monoclinic Bi2In3La (C2/c), (001) face, film thickness 18.4 Å
functional: PET-OMat-S (machine-learned potential)
surface energy γ: 0.29 J m⁻²

monoclinic BaCa8Sr4 (C2/m), (100) face, film thickness 12.6 Å
functional: HSE06
density of states within about 0.2 eV of the Fermi energy: 1.027 states/eV per atom

monoclinic Ca5MgS2Te4 (C2/m)
functional: SG4
remark: doubtful
average electron effective mass: 0.39 mₑ

MnS6F2 (C2/m), sheet, 1 layer
functional: HSE06+D3
remark: not the ground state
calculated band gap: 2.95 eV